Calculated properties

According to r²SCAN+rVV10//rev-vdW-DF2, SiH₃Cl* dissociation to SiH₃* + Cl* on the (111) face of Si-terminated NiSi₂ carrying 7.8 CO per nm² (1.15 nm² cell) (remark: the same calculation in rev-vdW-DF2 missed its lab check on clean surfaces' barriers; the surface itself rearranges; the layer rearranges into a lower form than its reference; an adsorbed state may be short-lived; the layer has a lower arrangement that the search missed; counts from the reactant's rearranged layer; the top may be too high, as its layer is in a higher form than the reactant's; the layer is metastable) has an Ea from the adsorbed reactant of 1.32 eV.

According to r²SCAN+rVV10, the band of the bend of NH bonded to Ru and Si (mixed with the bend of CH bonded to two C and Ru; the higher in wavenumber of 2 such; one mode per cell) at the reacting site after the step N-H* + RuCp2 → N-Ru(C5H5)* + CpH on (0001) face of beta-Si₃N₄ carrying 6.0 NH₂ sites and 6.0 NH sites per nm² (1.5 nm² cell) (remark: such values missed their lab check in r2SCAN+rVV10; the product may have lower forms) has a vibrational frequency in the harmonic approximation of 1029 cm^-1.

According to HSE06 on r²SCAN geometries, a Ga atom (neighbours O at 1.85, 1.89 and 1.98 Å; nearest metal Ga at 3.14 Å; 2.42 Å from the defect) with the most spin in its sphere at an O vacancy with one H 3.4 Å away (charge 0; as H on metal; the missing O was bonded to 3 Ga; the metals nearest to the vacant site are Ga at 2.2 Å, Ga at 2.4 Å, Ga at 2.6 Å, Ga at 3.1 Å and Ga at 3.3 Å) in Ga₂O₃ in the amorphous state (remark: not checked against measurements; a learned potential made the glass; this method's Ga and In couplings were 30 to 70% too small in two measured radicals; the isotropic part lacks core polarization; this form is never the stable one in HSE06) has an A_iso(⁶⁹Ga) of 4618 MHz, a ⁶⁹Ga principal hyperfine coupling (smallest in magnitude) of 4531 MHz, an intermediate-magnitude ⁶⁹Ga A-tensor principal component of 4532 MHz and a largest-magnitude ⁶⁹Ga A-tensor principal component of 4790 MHz.

At the PBEsol on HSE06 geometries level, the (O_N + Ge_Al) complex in aluminum nitride (charge +1, spin 1/2, about Cs symmetry, nucleus: N with 1 Ge at 1.89 Å and 3 Al at 1.90 to 1.93 Å, 1.89 Å from the atom with the most spin, mean of 2 alike) (remark: this charge is never the stable one) shows an isotropic hyperfine parameter A_iso of ¹⁴N of 24.2 MHz, a ¹⁴N dipolar HFCC A_dip (A∥ = A_iso + 2A_dip) of 4.23 MHz, a ¹⁴N quadrupole coupling constant e²qQ/h of 1.82 MHz and a net spin within the atom's Voronoi cell of 0.087 electrons.

At the optB88-vdW//rev-vdW-DF2 level, Si₂H₆ on Me-amd-precovered Ru(101̄5) (2.4 Me-amd/nm²) (1.69 nm² cell, Me-amd: N,N'-dimethylacetamidinate) (remark: the same calculation in rev-vdW-DF2 missed its lab check on clean surfaces; an adsorbate has partly split; an adsorbed state may be short-lived; it may split as it lands) shows an adsorption energy ΔE_ads (exothermic negative) of -3.51 eV.

At the ωB97X-D3(BJ) level, the gas-phase oxidative addition MoHCp(CO)2 + HCl → MoH2CpCl(CO)2 shows a d(Cl–H) of the broken bond in the product of 2.66 Å, a Cl-H Mayer BO (cleaved bond, product) of 0.00, a d(Mo–Cl) of the new bond in the product of 2.45 Å, a product Mayer bond order for the newly created Mo–Cl bond of 0.88, a d(Mo–H) of the new bond in the product of 1.70 Å and a product Mayer bond order for the newly created Mo–H bond of 0.74.

At the level of a mean-field microkinetic model on rev-vdW-DF2 (worse than guessing on published processes), the WO₂Cl₂/AlH₃(N(CH₃)₃) thermal ALD process for W on W(110) (doses: 10 Pa for 2 s then 100 Pa for 10 s, with 5 s purges) (remark: this model missed its lab check; saturation is unsure, as dense layers rebuild the surface; no growth of W, with solid Al2O3 favoured; that may be false, as this functional puts deposition too far uphill; the co-reactant alone keeps depositing its own metal) shows a net GPC (W, 100 °C) of 0.00 atoms/nm².

According to DD-r²SCAN, As on Si's site next to interstitial Si in diamond cubic Si (Fd-3m) (net spin 0 μB at charge +1 and 1 μB at charge 0) (remark: it has rearranged away from the named sites; such values missed their lab check) has a vertical emission energy for recombination of a conduction band electron with the defect in charge state +1 of 0.52 eV, a vertical photoionisation energy for electron release from charge state 0 of 1.12 eV and a vertical photoionisation energy for hole release from charge state +1 of 0.63 eV.

At the HSE06 on r²SCAN geometries level, an In atom (with a share of the trapped electrons; neighbours O at 2.06, 2.11 and 2.18 Å; nearest metal Ga at 2.63 Å; 1.62 Å from the defect) at an O vacancy (charge 0; the missing O was bonded to 1 In, 1 Ga and 2 Zn; nearest metals In at 1.6 Å, Ga at 1.9 Å, Zn at 2.1 Å, Zn at 2.1 Å and Zn at 3.5 Å) in a-In–Ga–Zn–O with cation ratio In:Ga:Zn = 1:3:6 (remark: such values missed their lab check, which had only other elements; a learned potential made the glass) shows a ¹¹⁵In NQCC (C_Q) of -296 MHz and an EFG asymmetry parameter η of 0.82.

According to r2SCAN, an In atom (with a share of the trapped electrons; neighbours O at 2.17, 2.23, 2.23 and 2.28 Å; nearest metal In at 3.07 Å; 5.59 Å from the defect) at interstitial H (charge -1; as a hydroxyl; nearest metals In at 2.6 Å, In at 2.6 Å, Ga at 2.8 Å, Ga at 2.9 Å and In at 2.9 Å) in non-crystalline In-Ga oxide of metal composition In:Ga = 2:1 (remark: a learned potential made the glass; it may ionize in a larger cell; metals trap two of the electrons, and in HSE06 such forms are almost never as stable as charge +1; includes a lasting rearrangement of the glass) has an excess s-electron population in the atomic sphere over that of the same atom in the absence of the defect of 0.16.

According to r2SCAN, interstitial Na at the perfect screw dislocation in silicon carbide (F4̄3m) (Burgers vector 1/2⟨110⟩, line along ⟨110⟩, core structure: glide set, reconstructed with a double period, one defect per 12.3 Å of line) (remark: not checked against measurements) has a charge transition level ε(+3/+1) at the dislocation core, relative to the bulk VBM of 0.40 eV, a charge transition level ε(+1/0) at the dislocation core, relative to the bulk VBM of 0.89 eV and a charge transition level ε(0/-1) at the dislocation core, relative to the bulk VBM of 1.56 eV.

According to HSE06, the (V_O + Y_Hf) complex in ferroelectric orthorhombic hafnium dioxide (in its lowest form at each charge) (remark: not checked against measurements) has a min eig(Pij), elastic dipole tensor, q = +1, EF − E_VBM = 0 (positive for expansion) of 3.7 eV, a middle principal elastic dipole moment at charge +1, Fermi level at VBM (sign convention: positive expands the crystal) of 7.0 eV and a P1 in the +1 charge state for EF = Ev (elastic dipole principal values ordered P1 ≥ P2 ≥ P3, positive for dilatation of the crystal) of 10.7 eV.

According to HSE06, N_O near the a-HfO₂/a-In₂O₃ interface (0.6 Å into the amorphous In2O3 from interface 1) (remark: one site in one model; one charge is only metastable; the glass itself may hold the carrier; includes a wider rearrangement of the stack; a lower state of another sort isn't counted; this method missed its lab check) has a +5/+4 trap level above the valence band edge of amorphous In₂O₃ of 2.21 eV and a +5/+2 trap level above the valence band edge of amorphous In₂O₃ of 2.17 eV.

At the PBEsol ΔSCF on r²SCAN+rVV10 geometries level, a Sn atom (in C2H7O3Sn; bonded to 3 O, and to 2 O of the surface) of the adsorbed product of the step O-Sn(OMe)3* + H2O → O-Sn(OH)(OMe)2* + MeOH (earlier: Sn(OMe)4 monomer binds at O-H and loses OMe as MeOH) on amorphous InGaZnO₄ bearing 6.9 OH groups per square nanometer (coverage 0.86 per nm²) (remark: its lab check passed, but had no case like this; one small patch, and a learned potential made the glass; the surface is metastable, as it has a lower form; its calibration, in a metal, may not carry over; the product may have lower forms) shows an EB(Sn 3d5/2) (adsorbate-free surface E_vac = 0, calibrated to one experimental line) of 491.52 eV.

At the r²SCAN + T-matrix and Boltzmann transport level, a Pᵢ center in zincblende Ge₀.₅Si₀.₅ (ordered model, charge -1, no free-carrier scattering, 1e20 defects/cm³) (remark: this method missed its lab check on dopants that give free carriers; the real, disordered material conducts heat much less well) shows a kL (T = 300 K, boundary scattering length 20 nm) of 7.21 W/m·K, a kL (T = 300 K, boundary scattering length 100 nm) of 13.6 W/m·K and a kL (T = 300 K, boundary scattering length 1000 nm) of 20.0 W/m·K.

According to r2SCAN, a V_O filled by one H in amorphous In-W-O, In:W = 5:1 (mean over sites) (remark: a learned potential made the glass; not checked against measurements) has a reaction energy per H for filling the vacancy from H₂ gas (negative = favorable), charge state 0 when empty and +1 when filled, Fermi level at the CBM of -0.58 eV.

According to HSE06 ΔSCF, an O atom (bonded to 1 Si at 1.59 Å and 1 Hf at 2.08 Å with an angle of 143°; 3.4 Å from the defect's centre; 1.0 Å into the amorphous HfO2 from the interface) at a Si dangling bond (backed by two Si and one O) with P in place of the Si (charge -2; 0.4 Å into the Si from the interface) in a stack of HfO₂/Si(001) interface (remark: atoms' shifts narrowly missed their lab check; one small model of the interface; includes a wider rearrangement of the stack) has an O 1s BE shift vs. the same atom without the defect of -1.95 eV.

According to LDA, perovskite SrTiO3 with 4 Ba for Sr in 8 formula units (one quasi-random cell, (111) film clamped to the lattice of SrRuO3, space group Cc, pseudocubic axes a ≤ b ≤ c) (remark: not checked against measurements; for one orientation of the dopants; the cell is polar, so this may be a frozen ferroelectric's response; omits the quantum motion that keeps real SrTiO3 non-polar; includes local shifts around the defects) has a formal-charge ionic polarization of 8.7 μC cm⁻².

According to HSE06 on r²SCAN geometries, a Ga atom (bonded to 4 O at 1.86 to 1.99 Å) in a-In–Ga–Zn–O with cation ratio In:Ga:Zn = 3:1:1 (defect-free, quenched sample 8) (remark: such values missed their lab check; a learned potential made the glass) has a quadrupole interaction constant C_Q of the ⁷¹Ga nucleus of 14.3 MHz.

At the RPBE//r²SCAN+rVV10 level, the reaction H(g) → H(surface) on H-adsorbed Nb(110) (θ = 1.1 H/nm², initially adsorbate-free surface) (0.92 nm² cell) (remark: r2SCAN+rVV10 missed its lab check) shows an average ΔE of reaction over the coverage range from zero to the present coverage of -3.10 eV.

At the r2SCAN level, an O atom (bonded to 1 In and 2 Ga; 2.26 Å from the defect) at an O vacancy holding one H (charge +1; as H on metal; the missing O was bonded to 3 Ga; nearest metals Ga at 1.5 Å, Ga at 1.9 Å, Ga at 3.4 Å, Ga at 3.6 Å and Ga at 3.6 Å) in non-crystalline In-Ga oxide of metal composition In:Ga = 1:5 (remark: not checked against measurements; a learned potential made the glass; includes a lasting rearrangement of the glass; without the cell's charged background, about 0.2 eV higher per unit of positive charge; with the core hole its sign may differ) shows an initial-state O 1s core-level binding energy shift relative to the O average in the defect-free film of -0.17 eV and an O 1s BE shift (initial state only, same atom, defective minus pristine) of -0.17 eV.

According to HISS, a V_B center in h-boron nitride (net spin 1 μB at charge -2 and 0 μB at charge -3, in a metastable form at charge -2) (remark: an unsure charge correction; this method missed its lab check) has a trap level Et − Ev (−2/−3) of 4.82 eV and a trap depth Ec − Et (−2/−3) of 1.44 eV.

According to HSE06 on r²SCAN geometries, bulk AlN (P63mc) in which phosphorus occupies 2.78% of the nitrogen positions (impurity density 1.3×10²¹ cm⁻³) (periodic array of neutral dopants, at the undoped r2SCAN lattice, no spin-orbit coupling) (remark: not checked against measurements) has a conduction band velocity renormalization v/v_undoped at the nominal Fermi level for one electron per dopant (corrected for Brillouin-zone folding) of 0.98, an unfolded CB spectral weight at EF assuming 1 e⁻ per dopant of 84 %, a P contribution to the conduction band at the energy reached by filling it with one electron per dopant of 2.0 % and a contribution of the replaced host atom to the conduction band before doping, at the Fermi level for one electron per dopant of 0.9 %.

According to PBEsol ΔSCF on r²SCAN+rVV10 geometries, a Cl atom (bonded to 3 Co of the surface) of the adsorbed product of the step BCl3 → BCl2* + Cl* on Co(0001) (clean surface) (coverage 1.19 per nm²) (remark: not checked against measurements; the product may have lower forms) has a BE(Cl 2p3/2) + Φ(adsorbate-free surface) − BE(Cl 2p3/2, Cl bonded to B in BCl₃ gas) of -2.98 eV.